Computed values

GGA-PBEsol predicts that Al2STe2 in Imm2 (remark: without LO-TO splitting) has a highest Γ-point phonon frequency of 461 cm-1.
r²SCAN predicts that Co2ZnSn in Fm-3m (+0.8% biaxial strain in the (110) plane) (remark: without LO-TO splitting) has a highest Γ-point phonon frequency of 230 cm-1.
GGA-PBEsol predicts that InHgCsBr6 in P312, #149 (at the lattice parameters of CsHgInCl6) (remark: without LO-TO splitting) has a highest Γ-point phonon frequency of 205 cm-1.
GGA-PBEsol gives SnMn in P213, #198 (remark: without LO-TO splitting) a highest Γ-point phonon frequency of 247 cm-1.